First-principles data

Formula; Space group; Functional; Result
ilmenite-type AgSbO3; -; r2SCAN; me* 0.26 m₀
LaH2At; Pmmn, #59; r2SCAN; ΔHf -0.98 eV/atom
EuPtSn; Pnma, #62; r2SCAN; net magnetic moment μ 0.00 μB/atom
HfZrTiIn; P4/nmm, #129; r2SCAN; K0 97 GPa
Cs2MgSe2; Ibam, #72; r2SCAN+rVV10; average volume per atom 36.6 Å^3/atom
MoZnSn4; I4/mcm, #140; r2SCAN; "Mo 4d orbital occupancy per atom 5.7; occupied Mo 4d band center relative to the Fermi level -1.66 eV; Zn 3d orbital occupancy per atom 10; occupied Zn 3d band center relative to the Fermi level -7.07 eV; Sn 5s orbital occupancy per atom 1.5; occupied Sn 5s band center relative to the Fermi level -6.94 eV"
Ca3Au4In4; Immm; r2SCAN; DOS at the Fermi level (SOC included) 0.47 per eV per atom
Ca2NpF8; I4/mmm, #139; r2SCAN+U; theoretical energy band gap 2.56 eV
Hf5In; P-62m, #189; r2SCAN; "modulus of elasticity in shear 63.2 GPa; Young's modulus 159 GPa; Poisson coefficient 0.26; theoretical density 12.6 g/cm³; hydrostatic bulk modulus 111 GPa; universal anisotropy index A^U 0.00"
LiTl2GaI4; P2/m, #10; HSE06; "theoretical minimum direct energy gap 2.01 eV; theoretical band gap in the presence of spin-orbit coupling 1.72 eV; theoretical min. direct gap (incl. SOC) 1.81 eV"
Ca3Ni2O6; I4/mmm, #139; r2SCAN+U; "modulus of elasticity in shear 63.2 GPa; Young's modulus 163 GPa; Poisson coefficient 0.29; theoretical density 4.29 g/cm³; hydrostatic bulk modulus 131 GPa; universal anisotropy index A^U 0.19"
La2OSeCl2; Pmc21, #26; r2SCAN; me* 1.40 m₀